Calculated properties

DFT-r2SCAN predicts that a-In-Sc-O (In:Sc = 5:1) containing an H_i defect (net charge +1, hydroxide with In–O = 2.14 and 2.42 Å, Sc–O = 2.20 Å, shortest noncovalent H···O distance 2.0 Å) (remark: a learned potential made the glass; this method's wavenumbers just missed their lab check) has a harmonic O-H stretching frequency of 3414 1/cm, an O–H bond length of 0.981 Å and a Q$_B$(H) of 0.59 e.
DFT-r2SCAN gives a-In-Ta-O (In:Ta = 5:1) containing an H_i defect (q = +1, O–H group with O–In = 2.18, 2.26, 2.40 Å and H···O = 1.94 Å to the next O) (remark: a learned potential made the glass; this method's wavenumbers just missed their lab check) a harmonic O-H stretching frequency of 3440 1/cm, an O–H bond length of 0.983 Å and a Q$_B$(H) of 0.61 e.
DFT-r2SCAN gives a-Sn-Zn-O (Sn:Zn = 1:2) containing an H_i defect (defect charge +1, hydroxyl bridging Sn and Zn via its O, with bonds of 2.02 and 2.02 Å respectively, H to next O 1.85 Å) (remark: a learned potential made the glass; this method's wavenumbers just missed their lab check) a harmonic O-H stretching frequency of 3352 1/cm, an O–H bond length of 0.985 Å and a Q$_B$(H) of 0.63 e.
DFT-r2SCAN predicts that hydrogen interstitial in low-density a-InGaZnO$_4$ with a density of 5.53 g cm⁻³ (charge state q = +1, hydroxyl with r(O–In) = 2.18, 2.25 Å and r(H···O) = 2.52 Å to the next O) (remark: a learned potential made the glass; this method's wavenumbers just missed their lab check) has a harmonic O-H stretching frequency of 3734 1/cm, an O–H bond length of 0.967 Å and a Q$_B$(H) of 0.57 e.
DFT-r2SCAN predicts that amorphous indium tin zinc oxide (In:Sn:Zn = 4:1:1 in atomic ratio) with interstitial hydrogen (charge -1, hydroxyl O bonded to Zn at 1.98 Å and In at 2.15 and 2.28 Å, next O at 1.62 Å from H) (remark: a learned potential made the glass; this method's wavenumbers just missed their lab check) has a harmonic O-H stretching frequency of 3332 1/cm, an O–H bond length of 0.984 Å and a Q$_B$(H) of 0.60 e.
DFT-r2SCAN gives amorphous indium magnesium zinc oxide (In:Mg:Zn = 3:1:2 in atomic ratio) with interstitial hydrogen (q = -1, O–H group with O–In = 2.18, 2.24, 2.27 Å and H···O = 1.76 Å to the next O) (remark: a learned potential made the glass; this method's wavenumbers just missed their lab check) a harmonic O-H stretching frequency of 3304 1/cm, an O–H bond length of 0.983 Å and a Q$_B$(H) of 0.60 e.
DFT-r2SCAN predicts that a-In-W-O (In:W = 5:1) containing an H_i defect (q = +1, O–H group with O–In = 2.20, 2.22, 2.48 Å and H···O = 1.89 Å to the next O) (remark: a learned potential made the glass; this method's wavenumbers just missed their lab check) has a harmonic O-H stretching frequency of 3493 1/cm, an O–H bond length of 0.979 Å and a Q$_B$(H) of 0.61 e.
DFT-r2SCAN gives amorphous indium silicon zinc oxide (In:Si:Zn = 3:1:2 in atomic ratio) with interstitial hydrogen (q = +1, O–H group with O–In = 2.12, 2.15, 2.38 Å and H···O = 1.81 Å to the next O) (remark: a learned potential made the glass; this method's wavenumbers just missed their lab check) a harmonic O-H stretching frequency of 3304 1/cm, an O–H bond length of 0.987 Å and a Q$_B$(H) of 0.62 e.
DFT-r2SCAN gives a-In-Hf-O (In:Hf = 5:1) containing an H_i defect (charge -1, hydroxyl O bonded to Hf at 2.19 Å and In at 2.20 and 2.46 Å, next O at 1.58 Å from H) (remark: a learned potential made the glass; this method's wavenumbers just missed their lab check) a harmonic O-H stretching frequency of 2805 1/cm, an O–H bond length of 1.009 Å and a Q$_B$(H) of 0.63 e.